Relaxed structures from a DFT study of the gas-phase oxygen transfer Ir(C2H4)(acac) + N2O → IrO(C2H4)(acac) + N2; acac: acetylacetonate

They can include metastable forms and fragments. Learned potentials proposed many of the starting structures.

A free molecule (7 C, 11 H, 1 Ir and 3 O atoms, triplet), relaxed in ωB97X-D3(BJ):
22
pbc="F F F"
Ir 0.929 -1.398 -0.229
C 2.868 -1.376 0.61
H 2.931 -0.558 1.335
H 3.126 -2.368 0.992
C 2.95 -1.096 -0.77
H 3.27 -1.868 -1.476
H 3.075 -0.063 -1.11
C -3.371 -0.727 -0.345
H -3.536 -1.154 -1.346
H -3.637 -1.505 0.387
H -4.018 0.148 -0.206
C -1.909 -0.395 -0.193
O -1.125 -1.388 -0.348
C -1.52 0.925 0.098
H -2.31 1.668 0.203
C -0.198 1.358 0.263
C 0.088 2.804 0.575
H 0.642 2.863 1.524
H -0.826 3.407 0.646
H 0.74 3.218 -0.21
O 0.84 0.617 0.173
O 0.992 -3.111 -0.573

A free molecule (7 C, 11 H, 1 Ir and 3 O atoms, singlet), relaxed in ωB97X-D3(BJ):
22
pbc="F F F"
Ir -0.099 -1.663 0.306
C 0.809 -2.337 2.092
H 0.993 -1.476 2.744
H 0.218 -3.145 2.53
C 1.67 -2.588 1.003
H 2.517 -1.922 0.814
H 1.755 -3.595 0.584
C -2.505 0.968 -2.19
H -2.484 2.04 -2.424
H -2.405 0.384 -3.117
H -3.477 0.706 -1.745
C -1.41 0.563 -1.237
O -1.401 -0.677 -0.943
C -0.51 1.531 -0.757
H -0.645 2.556 -1.101
C 0.545 1.28 0.13
C 1.443 2.407 0.571
H 1.406 2.486 1.669
H 2.482 2.166 0.296
H 1.16 3.369 0.125
O 0.838 0.138 0.627
O -0.902 -3.189 0.024

The reactants' complex (7 C, 11 H, 1 Ir, 2 N and 3 O atoms, singlet), relaxed in ωB97X-D3(BJ):
24
pbc="F F F"
Ir 0.808 -0.943 -0.135
C 2.825 -0.755 -0.656
H 3.172 -1.522 -1.359
H 3.039 0.272 -0.974
C 2.71 -1.05 0.728
H 2.967 -2.047 1.104
H 2.836 -0.248 1.465
C -3.455 -0.2 -0.334
H -3.624 -0.602 -1.345
H -3.769 -0.974 0.382
H -4.067 0.7 -0.192
C -1.981 0.066 -0.153
O -1.236 -0.96 -0.309
C -1.544 1.362 0.159
H -2.309 2.133 0.259
C -0.211 1.76 0.357
C 0.098 3.197 0.696
H 0.806 3.598 -0.044
H 0.593 3.235 1.679
H -0.803 3.824 0.719
O 0.817 1.009 0.284
N 0.803 -2.838 -0.539
N 0.775 -3.927 -0.772
O 0.746 -5.091 -1.022
